Simulation summary

Crystal	Symmetry	System	Theory	Result
Cu1 Mg1 P1	P4/nmm, #129	P 2p core level, reference: CoP, in space group 62	r2SCAN meta-GGA	binding energy with respect to the top of the valence band 128.76 eV; XPS chemical shift -0.74 eV; initial-state shift -1.12 eV; BE shift due to core-hole screening 0.38 eV
Bi1 O2	C2/c, #15	O 1s core level	HSE06 hybrid DFT	binding energy with respect to the top of the valence band 526.39 eV
Ca1 O5 V2	Pmmn, #59	O 1s core level	r²SCAN+U	binding energy with respect to the top of the valence band 529.82 eV
X2-Y₂SiO₅	C2/c, #15	Y 3d5/2 core level	HSE06 hybrid DFT	binding energy with respect to the top of the valence band 153.37 eV
high-pressure clinoenstatite (MgSiO₃)	-	O 1s core level, reference: IrO2, in space group 136	r2SCAN meta-GGA	binding energy with respect to the top of the valence band 529.40 eV; XPS chemical shift -0.60 eV; initial-state shift -3.56 eV; BE shift due to core-hole screening 2.96 eV
β-PtO2	Pnnm	O 1s core level	HSE06 hybrid DFT	binding energy with respect to the top of the valence band 528.28 eV
tetragonal BaTiO₃	P4mm, #99	Ba 3d core level, reference: barium, in space group 229	r2SCAN meta-GGA	binding energy with respect to the top of the valence band 777.39 eV; XPS chemical shift -3.11 eV; initial-state shift -4.85 eV; BE shift due to core-hole screening 1.74 eV
Ba2 Cu1 O3	Immm, #71	Cu 2p3/2 core level	HSE06 hybrid DFT	binding energy with respect to the top of the valence band 929.78 eV